At the r²SCAN level, TiN (Fm-3m) (in biaxial tension in (110), equal strains in the plane, free along its normal) (remark: run without spin, though a magnetic state lies lower at the highest stress) shows an out-of-plane strain at 0.8% biaxial strain of -0.5 %, an out-of-plane strain at 2% biaxial strain of -1.1 %, an out-of-plane strain at 4% biaxial strain of -2.1 %, an out-of-plane strain at 6% biaxial strain of -3.1 % and an out-of-plane strain at 8% biaxial strain of -3.8 %.
According to rev-vdW-DF2, the reaction CH3C(CH)CH2* → CH3C(C)CH2* + H* on Al-terminated RuAl(100) has a breaking C-H bond distance at the TS of 1.74 Å, a magnitude of the imaginary vibrational wavenumber at the saddle point, slab kept rigid of 736 1/cm, a net adsorbate charge at the transition state from Bader analysis of -2.70 e and a ZPE correction to the forward barrier of -0.16 eV.
At the r2SCAN-D4/SMD//B3LYP-D4 with 12 explicit outer waters level, the reaction of [Ir(H₂O)₆]³⁺ with NO₃⁻ in water to give [Ir(NO₃)(H₂O)₅]²⁺ and H₂O (ligand, in any protonation state: nitrate) (remark: the same calculation in ωB97M-V/SMD missed its lab check; the method's mean absolute error on like measurements is 1.9 log units) shows a common logarithm of the equilibrium binding constant at 25 °C of 1.2.
At the rev-vdW-DF2 level, CH₄ on the Ni/Si-terminated NiSi(010) surface (b < a < c setting) shows a C–H bond distance in the adsorbate of 1.10 Å.
At the B2GP-PLYP-D3(BJ)//ωB97X-D3(BJ) level, the dissociative attachment process e + TeCl(NH₂) → Cl + Te(NH₂)⁻ in the gas phase (remark: not checked against measurements) shows a thermodynamic threshold energy at 0 K of 1.19 eV.
At the ωB97M-V/SMD//B3LYP-D4 level, the aqueous cleavage of the Si-O bond of SiH2(SiH3)-OH (a cluster model of silicon) by HF (3 further explicit waters, etchant at 1 mol/L, associative path) (remark: this method missed its lab check; in ωB97M-V/SMD it lies below a neighboring minimum, so is no barrier from that side) shows a free energy of TS1 with respect to the isolated reactants at 25 °C (Si–F formation with 2 H transfers) of 54.6 kJ/mol and a Gibbs free energy change from the isolated reactants to the second transition state (involving 2 H transfers) at 25 °C of 53.0 kJ/mol.
At the PBEsol on r2SCAN geometries level, the CTB on (111) in indium antimonide (InSb) (#216) (rotational twin, in-plane biaxial tension, ε = +2%) shows an electron potential-energy step across the fault, towards the cation face of 0.007 eV.
At the transition-state theory on HSE06-D3(BJ)//r2SCAN+rVV10 with a ωB97M-V cluster correction level, the reaction SiH2Cl2(g) → SiH2Cl* + Cl* (dissociative adsorption; SiH2Cl goes to the Ge atom and Cl to the Si atom) at the two atoms of one dimer (bare Ge and bare Si) on otherwise H-covered Ge(001)-2×1 (2.56 nm² cell) (remark: r2SCAN+rVV10 missed its lab check on barriers; a barrierless path may exist) shows a log10 r (r in s⁻¹ per free site), from the gas phase at 1 Torr and 300 °C of 3.1, a log10 r (r in s⁻¹ per free site), from the gas phase at 1 Torr and 400 °C of 2.8, a log10 r (r in s⁻¹ per free site), from the gas phase at 1 Torr and 500 °C of 2.6, a lg(k/s⁻¹), adsorbed state → TS, at 300 °C of 10.0, a lg(k/s⁻¹), adsorbed state → TS, at 400 °C of 10.2 and a lg(k/s⁻¹), adsorbed state → TS, at 500 °C of 10.4.
At the transition-state theory on r2SCAN+rVV10 level, MoOF4 adsorbed on a full inhibitor layer of bis(dimethylamino)dimethylsilane (bound by SiMe2(NMe2)2 → SiC6H17N2* + ½ H2; 2.0 per nm²), less one molecule per cell, on Mo (110), bare (supercell area of 1.54 nm²) (remark: not checked against measurements; with estimated vibrations) shows an activation energy for molecular desorption from the Arrhenius equation at 400 °C of 4.43 eV, a log10 of the attempt frequency for molecular desorption in s⁻¹ at 400 °C of 17.2, a common logarithm of k_des in s⁻¹ for the molecularly adsorbed species leaving intact at 250 °C of -25.5, a common logarithm of k_des in s⁻¹ for the molecularly adsorbed species leaving intact at 400 °C of -16.0 and a common logarithm of k_des in s⁻¹ for the molecularly adsorbed species leaving intact at 550 °C of -9.9.
At the PBE0-D3(BJ) on r2SCAN+rVV10 geometries level, the reaction B-O + H2 → B-H + H-O of one molecule with one B-O bond in borophosphosilicate glass with a 3:2:14 molar ratio of boron to phosphorus to silicon (model composition Si₂₈B₆P₄O₇₅) (B–O scission at a site chosen as representative, 1.35 Å bond, target B bound to 3 O, leaving-group O shared by 1 B and 1 Si with a bridging angle of 149°) (remark: the glass is a bond-switching model; the attacked bond doesn't fully break) shows a calculated zone-centre energy gap of the cell at the reaction's saddle point of 7.74 eV and a calculated cell bandgap at the Γ point after the reaction of 7.57 eV.
At the rev-vdW-DF2 level, Hhfac adsorbed on Rh(111) (Hhfac: hexafluoroacetylacetone (enol)) shows a nearest-neighbour O_ads–Rh_surf distance of 2.07 Å, a nearest-neighbour C_ads–Rh_surf distance of 2.11 Å, a longest intra-adsorbate O-C bond length of 1.40 Å, a longest carbon-carbon bond length in the adsorbate of 1.53 Å and a longest intra-adsorbate C-F bond length of 1.36 Å.
According to HSE06, freestanding 1T-SnSe₂ monolayer with one Sb adatom (remark: a shallow level, mostly set by the cell's size; depends on the cell's size; such values missed their lab check) has a (+/0) charge transition level above the VBM of 1.15 eV, a (+/0) charge transition level below the CBM of 0.37 eV and an ε(+1/0) vs. vacuum of -5.43 eV.